1. Li, (0001) film, about 15 Å thick, with Mg for the outermost Li: LDA (VWN) electronic DOS in a window of about ±0.2 eV centered on the Fermi energy 0.532 states/eV per atom
2. SnGe3Pb3C3 (R3m, rhombohedral): r2SCAN+rVV10 enthalpy of formation 1.09 eV per atom